Computed values

N12 run on BiCdAg in C2/m finished: D(E) averaged from about 0.2 eV below to about 0.2 eV above EF = 0.254 states/eV per atom